{"compound": "near-interface V_O–F defect in the o-HfO2(100)/a-SiO2 stack", "system": "located 0.3 Å inside the orthorhombic HfO2 layer from interface 1", "method": "r2SCAN meta-GGA", "remark": "one site in one model; not checked against measurements", "binding energy (positive if bound) relative to interstitial F 6.0 Å into the amorphous SiO2 (Fermi level at the VBM of orthorhombic HfO2) [eV]": 3.37, "binding energy (positive if bound) relative to interstitial F 6.0 Å into the amorphous SiO2 (Fermi level at mid-gap of orthorhombic HfO2) [eV]": 3.37, "binding energy (positive if bound) relative to interstitial F 6.0 Å into the amorphous SiO2 (Fermi level at the CBM of orthorhombic HfO2) [eV]": -1.76}